Formula; Case; Functional; Remark; Result
Si-doped polar orthorhombic (Pca2_1) ZrO2 with Si on 6.25% of cation sites, the dopants filling adjacent cation planes normal to the polar phase's c axis in turn; supercell of Zr30Si2O64, σ_ij = 0 for all components; r²SCAN+rVV10; -; "mean net Bader charge of Si 3.30 e; mean net Bader charge of Zr 2.69 e; mean net Bader charge of O -1.36 e"
Si-doped antipolar orthorhombic Pbca Hf0.5Zr0.5O2 with 6.25% of the cation sites occupied by Si; polar-phase (001) in-plane lattice, ε_∥ = +3%, this phase in its lowest-energy epitaxial orientation, single quasirandom Hf15Zr15Si2O64 supercell; r²SCAN+rVV10; -; "mean net Bader charge of Si 3.27 e; mean net Bader charge of Hf 2.73 e; mean net Bader charge of Zr 2.69 e; mean net Bader charge of O -1.37 e"
Pca2₁ HfO2 with 6.25% Si on the cation sites; polar-phase (001) in-plane lattice, ε_∥ = -3%, this phase in its lowest-energy epitaxial orientation, single quasirandom Hf30Si2O64 supercell; r²SCAN+rVV10; -; "mean net Bader charge of Si 3.30 e; mean net Bader charge of Hf 2.73 e; mean net Bader charge of O -1.38 e"
amorphous WSi2; without spin; r2SCAN; a learned potential made the glass; "mean Si Bader charge -0.10 e; mean W Bader charge 0.20 e"
m-HfO2 (P21/c) with 12.5 cat.% Si clustered on adjacent cation sites; supercell of Hf28Si4O64, σ_ij = 0 for all components; r²SCAN+rVV10; the monoclinic phase is strongly distorted; "mean net Bader charge of Si 3.31 e; mean net Bader charge of Hf 2.73 e; mean net Bader charge of O -1.40 e"